Computed values

* Zr3TiZn8 in R3m, +0.75% uniaxial strain along [0001]: DFT (PBEsol) atomic volume 15.7 Å³/atom
* IrNi3GeSi3 in Pm: PET-OMat-S (machine-learned potential) formation energy from the elements -0.47 eV per atom
* Hg2Ir2O7 in Fd-3m, #227: DFT (PBE) (remark: doubtful: the average over energy may be far from the value at the Fermi level itself, and can even change the other way) mean density of states in a window of roughly ±0.4 eV centred on EF 0.581 states/eV per atom
* Mo4S3Te5 in Pm, #6, biaxial ε∥ = +1.5%, (001) plane: PBE+D3(BJ) atomic volume 22.3 Å³/atom
* Ga3P2As in Imm2, #44, -2.4% [001] uniaxial strain: DFT (PBE) longest P bond length in the first coordination shell 2.391 angstrom, average lateral strain 0.748 %
* Ti3HfO8 in Cm, #8, biaxial ε∥ = -1%, (100) plane: MACE-MPA-0+D3(BJ) (machine-learned potential) E_strain 1.919 meV per atom, direction-averaged in-plane stress σip (positive for tension) -2.433 GPa
* SnZnN2 in R-3m, #166, in the unit cell of ZnGeN2: WC calculated band gap 1.15 eV
* FeCoPtNi in Pmmm, +1.6% biaxial strain in the (001) plane: DFT (PBE) atomic volume 12.6 Å³/atom
* MoNbSSe3 in P3m1, #156: r2SCAN+rVV10 calculated band gap 0.00 eV
* Sn2Re2S7Se in P3m1: DFT (r2SCAN) mean density of states in a window of roughly ±0.4 eV centred on EF 0.309 states/eV per atom
* Sn4Ag4LaGd in P4mm, #99, biaxial ε∥ = +2%, (110) plane: SevenNet-0 (machine-learned potential) atomic volume 25.1 Å³/atom
* PbAl2GaMn2 in P4mm, #99: PET-OMat-S (machine-learned potential) isotropic shear modulus μ (Hill approximation) 43.91 GPa, Young's modulus E in the Hill approximation 110.8 GPa, c11 125.6 GPa, c12 66.05 GPa, c13 34.06 GPa, c33 176.6 GPa